DFT results

r2SCAN, with a core hole predicts that YO (space group R-3m, rhombohedral) (element: Y) has a site-averaged yttrium 3d5/2 XPS binding energy calculated with a core hole of 156.74 eV and a range of Y 3d5/2 core-level binding energies across sites of 1.28 eV.